DFT results

formula; system; functional; remark; lowest-formation-energy charge state across the whole amorphous InGaZn4O7 band gap [e]
O vacancy near the amorphous Al2O3/amorphous InGaZn4O7 interface; 0.2 Å into the amorphous InGaZn4O7 from interface 2; DFT (r2SCAN); "one site in one model; shallow levels aren't counted; a lower structure may be missing"; 2
aluminum on the zinc site with added hydrogen near the interface of a-HfO2 on a-InGaZn4O7; 2.3 Å into the amorphous InGaZn4O7 from interface 1; HISS; "one site in one model; shallow levels aren't counted"; 2